Simulation summary

## PdSi3P4 (I-42m), neutral P-on-Si antisite (site 1 of 2), 32-atom cell, from the pure elements
DFT-PBEsol results
formation energy: 1.27 eV

## HgZn3S3Te (R3m), neutral S vacancy (site 1 of 3), 32-atom cell, from the pure elements
PET-OMat-S (machine-learned potential) results
remark: doubtful: the cell isn't fully relaxed
formation energy: 1.64 eV

## tetragonal Pt5Pd (P4/mmm), Va(Pt)[0] defect (site 3 of 3), platinum-rich, 24 atoms/cell
DFT-r2SCAN results
formation energy: 0.78 eV

## cubic Ni4AgIn (F-43m), Va(Ag)[0] defect, vs. pure elements, 24 atoms/cell
DFT-HSE06 results
remark: not the ground state; doubtful: it includes the strain energy of another functional's geometry
formation energy: 1.15 eV

## tetragonal Sc2CoNiGa10 (P4/mmm), Sc(Ga)[0] defect (next to 2 Co, 7 Ga and 2 Sc), vs. pure elements, 28 atoms/cell
DFT (LDA) results
remark: doubtful: it includes the strain energy of another functional's geometry
formation energy: -0.19 eV

## tetragonal RuPtAl2 (P4/mmm), Al(Ru)[0] defect, vs. pure elements, 32 atoms/cell
PET-MAD-S 1.6 (machine-learned potential) results
formation energy: 1.85 eV

## tetragonal CaAuCuGe2 (I-4m2), Va(Cu)[0] defect, vs. pure elements, 25 atoms/cell
r²SCAN+SOC results
formation energy: 0.56 eV

## Cs2PdAuO4 (Amm2), neutral Cs interstitial, 32-atom cell, from the pure elements
DFT-PBEsol results
formation energy: -1.83 eV

## TiMn2S6, Va(Mn)[0] defect in a sheet, vs. pure elements, 27 atoms/cell
DFT (LDA) results
remark: doubtful: it includes the strain energy of another functional's geometry
formation energy: 3.73 eV

## triclinic Ba5Bi2P (P-1), Bi(P)[0] defect, vs. pure elements, 32 atoms/cell
DFT-PBEsol results
formation energy: 0.72 eV

## orthorhombic PtAu4Ag (Cmc21), Va(Ag)[0] defect, vs. pure elements, 36 atoms/cell
PET-OMAD-S (machine-learned potential) results
formation energy: 0.94 eV

## orthorhombic BaCa2Au2 (Cmc21), Ca(Ba)[0] defect, vs. pure elements, 30 atoms/cell
WC results
remark: doubtful: it includes the strain energy of another functional's geometry
formation energy: 0.32 eV